First-principles data

formula  space group  system  method  remark  result  experimental value
α-quartz SiO2  P3221  Hg_Si, M_tot = 1 μ_B at q = -1, M_tot = 0 μ_B at q = -2, metastable state at q = -1  DFT-HSE06  such barriers missed their lab check, and real ones can be far lower  Marcus barrier for hole capture in charge state -2 1.92 eV  -
the reaction Hacac* → acac* + H* on Ni/Si-terminated NiSi(111)  -  Hacac: acetylacetone (enol), acac: acetylacetonate  optB88-vdW//rev-vdW-DF2  not checked against measurements  ΔE of reaction with adsorbates at infinite separation -1.21 eV  -
TiI4 on clean C54-TiSi2(001)  -  intact molecule, surface coverage 0.64 nm^-2  r2SCAN+rVV10  not checked against measurements; partly dissociated, with a bond stretched by over 18%; the thin slab distorts; the surface is metastable, as it has a lower form  E_slab+ads − E_slab − E_ads,free -5.40 eV  -
InGaZnO4  P2/m  P_O, ordered cation arrangement, at the O site with 2 Ga and 2 Zn nearest neighbours, mean distance 2.03 Å, net magnetization 1 μB in charge state 0 and 0 μB in charge state -1, metastable structure in charge state -1  DFT-r2SCAN  one charge is never the lowest (negative U)  mass-weighted structural difference ΔQ = (Σ mi ΔR_i²)^½ between charge states 0 and -1 4.93 amu^½ Å; maximum atomic displacement between charge states 0 and -1 0.39 Å  -
4H-SiC  P63mc  Hf_C, 4H phase, hexagonal carbon site, charge state 0, Hf displaced on relaxation as in a vacancy-interstitial pair, defect density 1e20 cm^-3, at 300 K in the relaxation time approximation  r2SCAN + T-matrix and Boltzmann transport  this method missed its lab check  50% accumulation frequency of the lattice thermal conductivity 3.9 THz; Λph at 50% cumulative κph 160 nm  -
electron-induced heterolytic cleavage TaOF3 → TaOF2⁺ + F⁻ in the gas phase  -  -  CCSD(T)//ωB97X-D3(BJ)  not checked against measurements  reaction threshold energy from thermochemistry at 0 K 12.15 eV  -
amorphous Ga-Zn mixed oxide with a molar Ga-to-Zn ratio of 5:1  -  O atom (bonded to 3 Ga and 1 Zn; 3.31 Å from the defect) at an O vacancy holding one H (charge -1; as H on metal; the missing O was bonded to 2 Ga and 1 Zn; nearest metals Ga at 1.2 Å, Ga at 1.8 Å, Zn at 2.5 Å, Ga at 3.3 Å and Ga at 3.3 Å)  LAK on r2SCAN geometries  such values missed their lab check; a learned potential made the glass; metals trap two of the electrons, and in HSE06 such forms are almost never as stable as charge +1  NQCC C_Q for ¹⁷O 2.65 MHz  -
dissociative electron capture by gaseous TaHCl to give TaH⁻ and atomic chlorine  -  -  ωB97M-V//ωB97X-D3(BJ)  not checked against measurements; a ground state's spin is unsure  reaction threshold energy from thermochemistry at 0 K 4.02 eV  -
a 3-atom Ag cluster on monolayer WS2  -  lowest form found, unreacted with the surface  r2SCAN+rVV10  this method missed its lab check  average adatom–adatom binding energy per atom of the cluster, isolated-adatom reference (positive = attractive) 0.78 eV; reaction energy for cluster(N) → cluster(N−1) + isolated adatom, all adsorbed 1.16 eV; energy per atom above the bulk-metal reference 1.69 eV; Eb = (E_slab + n E_atom − E_cluster/slab)/n 1.48 eV  -
wurtzite AlN with Ba replacing Al at the 180° domain wall on (10-10)  -  zigzag IDB*, defect charge -1 e, 1 defect/93 Å² of domain wall  LDA on r2SCAN+rVV10 geometries  not checked against measurements; a deeper place may be missing; uncorrected for its images' field, which can attract the wall  binding energy of the defect to the domain wall, positive for attraction 0.097 eV  -
CH2NH2* → CH2* + NH2* on Mo(110)  -  -  harmonic transition-state theory on optB88-vdW//rev-vdW-DF2  the same calculation in rev-vdW-DF2 missed its lab check on barriers  base-10 logarithm of the forward reaction rate constant in s⁻¹ at 200 °C 5.7; base-10 logarithm of the forward reaction rate constant in s⁻¹ at 300 °C 7.0; base-10 logarithm of the forward reaction rate constant in s⁻¹ at 400 °C 8.0; lg(k_rev/s⁻¹) at 300 °C, site-normalised, unit coverages -2.8  -
dissociative electron capture by gaseous FeI(CO)4 to give Fe(CO)4⁻ and atomic iodine  -  -  r2SCAN-D4//ωB97X-D3(BJ)  not checked against measurements  reaction threshold energy from thermochemistry at 0 K -0.40 eV  -
gas-phase dissociative ionization e⁻ + SiBr(OMe) → SiBr⁺ + OCH3 + 2 e⁻  -  -  ωB97M-V//ωB97X-D3(BJ)  not checked against measurements  reaction threshold energy from thermochemistry at 0 K 11.88 eV  -
the gas-phase dissociation Mo(NMe2)2 → Mo(NMe2) + NMe2  -  -  r2SCAN-D4//ωB97X-D3(BJ)  not checked against measurements  0 K bond dissociation energy 3.02 eV  -
ethylcyclopentadiene dehydrogenation (EtCpH* → EtCp* + H*) on Ni(111)  -  EtCpH: 1-ethylcyclopentadiene  r2SCAN+rVV10//rev-vdW-DF2  the same calculation in rev-vdW-DF2 missed its lab check  energy barrier for the surface reaction from the adsorbed initial state 0.27 eV; transition-state energy relative to the gas-phase reactant -1.69 eV  -
D024 ZrPt3  P63/mmc  -  DFT-r2SCAN  -  unit-cell parameter a 5.688 Å; c-axis length 9.300 Å  a = 5.64 Å (hP16)
dissociative electron capture by gaseous WSCl3 to give WCl3⁻ and atomic sulfur  -  -  CCSD(T)//ωB97X-D3(BJ)  not checked against measurements; a large triples correction  reaction threshold energy from thermochemistry at 0 K 3.09 eV  -
H-terminated Si(111) (one H per surface Si atom)  -  etch step (*Si)GeHCl2 + HCl(g) → *SiH + GeHCl3(g) (HCl breaking the last Ge-Si back bond), 1.15 nm² supercell  HSE06-D3(BJ)//r2SCAN+rVV10  its k-points omit Γ, so the gap may be too wide  calculated band gap of the thin slab before the reaction step, including surface states 1.85 eV; vacuum-aligned HOMO level of the starting slab -5.78 eV; pre-reaction lowest unoccupied energy level of the slab with respect to vacuum -3.93 eV; calculated gap between the highest occupied and lowest unoccupied levels of the thin slab at the TS, including surface states 1.83 eV; calculated band gap Eg of the thin slab after reaction (surface states included, any gas-phase product removed) 1.85 eV; vacuum-aligned highest occupied level of the product slab, free of gaseous products -5.27 eV  -
the gas-phase reaction Mo(NEtMe)4 → Mo(NHMe)(NEtMe)3 + C2H4  -  -  ωB97M-V//PBE0-D3(BJ)  not checked against measurements  ΔH‡ (298 K), one step 279.2 kJ/mol; GTS − G_reactants at 298 K and 1 bar, single step 277 kJ/mol; GTS − G_reactants at 500 K and 1 bar, single step 275 kJ/mol; GTS − G_reactants at 700 K and 1 bar, single step 273 kJ/mol  -
gaseous BCl(OMe)  -  name: chloro(methoxo)boron  ωB97M-V without VV10//ωB97X-D3(BJ)  -  molecular dipole moment 2.57 D  -
single gas-phase pair of neutral Ca and Rh atoms  -  lowest state found, E(AB) − E(A) − E(B)  scalar-relativistic r2SCAN  not checked against measurements  interatomic potential energy U(r) at r = 0.25 Å 9396.5 eV; interatomic potential energy U(r) at r = 0.3 Å 6266.8 eV; interatomic potential energy U(r) at r = 0.35 Å 4244.6 eV; interatomic potential energy U(r) at r = 0.4 Å 2954.3 eV; interatomic potential energy U(r) at r = 0.45 Å 2127.0 eV; interatomic potential energy U(r) at r = 0.5 Å 1569.7 eV  -
(Ba, Nb)-codoped t-ZrO2 (P42/nmc) with dopants on 3.12% and 6.25% of cation sites, respectively  -  zero stress, one Zr29Nb2BaO64 special quasirandom structure (SQS)  DFT-HSE06  the same calculation in r2SCAN+rVV10 missed its lab check; the tetragonal cell is distorted, and is tetragonal only on average; the cell is held, and may deform if free  average clamped static dielectric constant 43.0; lowest principal static dielectric constant at constant strain 20.7; middle principal static relative permittivity at fixed strain 51.1; largest principal static dielectric constant at fixed strain 57.1  -
uncovered W(110) vs. NH2/NH-terminated amorphous Si3N4 (4.3 and 4.3 per nm² respectively)  -  initial uptake of WCl5 after the inhibitor (dimethylamino)trimethylsilane (100 Pa; a layer with a one-molecule gap in each cell wherever it stays), precursor pressure of 10 Pa  transition-state theory on r2SCAN+rVV10 (no better than guessing on published processes)  this method missed its lab check on sticking probabilities; first steps on ideal surfaces, not a film's selectivity; one patch of a glass that a learned potential made; the slab has a lower form; this approach missed its lab check on selectivity; uptake on W(110) may be too high  base-10 logarithm of the uptake rate on W(110) relative to Si3N4 at 250 °C 0.0; base-10 logarithm of the uptake rate on W(110) relative to Si3N4 at 400 °C 0.0; base-10 logarithm of the uptake rate on W(110) relative to Si3N4 at 550 °C 0.0  -
amorphous In-Ga-Zn-O (In:Ga:Zn = 2:1:1)  -  O atom (bonded to 1 In, 1 Ga and 1 Zn; to 1 In, 1 Ga and 2 Zn without the defect; 2.57 Å from the defect) at an O vacancy holding one H (charge -1; as H on metal; the missing O was bonded to 2 In and 2 Zn; nearest metals Zn at 1.5 Å, In at 2.1 Å, In at 2.2 Å, Zn at 2.4 Å and In at 3.4 Å)  DFT-r2SCAN  not checked against measurements; a learned potential made the glass; it may ionize in a larger cell; metals trap two of the electrons, and in HSE06 such forms are almost never as stable as charge +1; without the cell's charged background, about 0.2 eV higher per unit of positive charge; with the core hole its sign may differ  O 1s BE shift (initial state only) vs. mean O BE of the defect-free film -0.10 eV; initial-state ΔBE(O 1s) vs. the same atom without the defect -0.52 eV  -